First-principles data

PBE0-D3(BJ) gives the gas-phase reaction GaCl(OiPr)2 → Ga(OiPr)2 + Cl a R(Ga-Cl_LG) in the reactant, LG = leaving group of 2.120 Å, a total Wiberg-Mayer bond order to the leaving ligand of 0.98, a compliance-based force constant of the bond that breaks of 248 N/m, a Q_Bader(L), L = leaving ligand, reactant geometry of -0.58 e and a non-ZPE-corrected dissociation energy to fragments in their unrelaxed geometries of 431 kJ mol⁻¹.